r2SCAN run on SrLaSn2SiP3S12 (space group P1) finished: compression modulus = 29 GPa
r2SCAN run on InGa2AlS4 (space group P3m1) finished: compression modulus = 25 GPa
r2SCAN run on NaCuO (space group Cmme) finished: compression modulus = 62 GPa
r2SCAN+rVV10 run on AgGa3Sb2Te2 (space group P-4m2) finished: compression modulus = 52 GPa